DFT results

With DFT-r2SCAN, we obtain for Mo3Y2Sr3O6N6 (I4_132) (no spin) a density of 4.93 g/cm³ and a cohesive energy of 5.86 eV/atom.
With a search for hops corrected in HSE06 (with a learned potential, which alone relaxed some or all structures), we obtain for AlGdO3 perovskite (ion: Cu, by: interstitial, directions: 1) a migration barrier for interstitial Cu along the easiest path, by HSE06 of 0.62 eV.
With r²SCAN+rVV10, we obtain for the (10-1) surface of NaTaTe2 (P21/m) a surface energy of 0.36 J/m2.
With DFT-r2SCAN, we obtain for K23TlC12N24 (Cm) a shear modulus of 13 GPa and a Young's modulus of 36 GPa.
Calculations on CsBa3Ir6O19 (R3) with DFT-r2SCAN yield a density of 7.80 g/cm³, an energy above competing phases of 29 meV/atom, a cohesive energy of 4.99 eV/atom and a states at Fermi level of 0.23 per eV per atom.
Calculations on the Mo-Ni-Pt compound Mo2NiPt (Pmma) with DFT-r2SCAN yield a density of 13.15 g/cm³, an energy above competing phases of 48 meV/atom, a cohesive energy of 5.52 eV/atom and a states at Fermi level of 0.80 per eV per atom.
Calculations on scheelite-type MoSrO4 (I4_1/a) with r²SCAN+U yield a shear modulus of 36 GPa and a Young's modulus of 92 GPa. Experiment gives it a shear modulus of 33 GPa and a Young's modulus of 87 GPa.
Calculations on magnesium hafnium zirconium oxide (Mg2Hf3Zr2O12) (P-1) with DFT-r2SCAN yield a static dielectric constant of 21.2.